1. Li-aegirine (FeLiO₆Si₂) in C2/c, Mn dopant on a Fe site, 1 of 4 replaced: mBEEF (remark: not the ground state) calculated gap between filled and empty levels 0.813 eV
2. Co₃Fe₂Ge in P3̄m1: DFT (PBEsol) density of states within about 0.2 eV of the Fermi level 0.863 states/eV per atom, spin polarisation near the Fermi level -57.14 %, shear modulus (Hill average) 87.66 GPa, Young's modulus (Hill average) 230.5 GPa, elastic constant C11 355.1 GPa, elastic constant C12 135.3 GPa
3. Ti2MnFeRh2Al2 in P-4m2, neutral Mn vacancy, 32-atom cell: DFT (PBEsol) density of states within about 0.4 eV of the Fermi level 0.558 states/eV per atom, spin polarisation near the Fermi level -34.42 %, net spin moment of the cell 3.169 μB, largest spin moment on one atom 2.520 μB
4. FeV₂W (110) surface in Fm3̄m, 4.2 Å slab: DFT (LDA) (remark: doubtful: it includes the strain energy of another functional's geometry) surface energy 3.31 J/m2
5. Bi₂LaPd, (101)-oriented film, thickness ≈ 8 Å, indices referred to the ordered cell, As substituted for the outermost Bi: DFT (r2SCAN) work function 4.08 eV
6. As₈Ga₅In₃ in R3m: DFT (r2SCAN) lattice constant a 4.124 Å, lattice constant c 81.11 Å
7. La₂PSb₂Sc₂ (100) surface in I4/mmm, 12.0 Å slab: DFT (r2SCAN) work function 3.20 eV
8. As₂Ca₄CdMgP₂ in Cm: DFT (PBEsol) longitudinal speed of sound in a polycrystal 5.132 km/s, transverse speed of sound in a polycrystal 2.998 km/s, elastic Debye temperature 343.4 K
9. FeSiY (100) surface in P4/nmm, 6.0 Å slab: AM05 (remark: doubtful: it includes the strain energy of another functional's geometry) surface energy 1.97 J/m2
10. zircon-type LuVO4 in I41/amd: r2SCAN+D3(BJ)-ATM calculated smallest direct gap 3.416 eV; vs measured: band gap 3.8 eV (single crystal)
11. CuO₄U in P2₁/c: DFT (r2SCAN) volume 13.0 Å³/atom
12. CdMgSe₃Zn in Imm2: hybrid DFT (HSE06) calculated widest gap near the Fermi level 2.322 eV, calculated gap between filled and empty levels 2.322 eV
13. Hf4C3 in R-3m: N12 density of states within about 0.2 eV of the Fermi level 0.385 states/eV per atom
14. CdSnZn2Te4 in I-4: DFT (PBEsol) hole mass (harmonic mean over directions) 0.465 m_e
15. Ni₄Pd (100) surface in C2/m, 7.2 Å slab: rMS-RPBEl net magnetic moment 0.69 μB/atom
16. Pb₃RuSn₅ in P6̄2m: MACE-MPA-0 (machine-learned potential) elastic constant C44 20.91 GPa, highest zone-centre vibration of the computed cell 140.9 cm⁻¹, Poisson's ratio (Hill average) 0.386, longitudinal speed of sound in a polycrystal 2.833 km/s, transverse speed of sound in a polycrystal 1.222 km/s, elastic Debye temperature 137.4 K